First-principles data

Crystal	Symmetry	Functional	Result
Nb₂Mo₂O₁₁	C2/m, No. 12	DFT (r2SCAN)	volume 14.1 Å³/atom
half-Heusler LiMgSb	-	r2SCAN+rVV10	density 3.52 g/cm³; energy above competing phases -87 meV/atom; cohesive energy 2.76 eV/atom
SrGaSn	P63/mmc	DFT (r2SCAN)	density 5.38 g/cm³; energy above competing phases -23 meV/atom; cohesive energy 3.27 eV/atom; states at Fermi level 0.17 per eV per atom
MnRuBr6	R-3	r2SCAN+U+rVV10	density 5.19 g/cm³; energy above competing phases 67 meV/atom; states at Fermi level 0.56 per eV per atom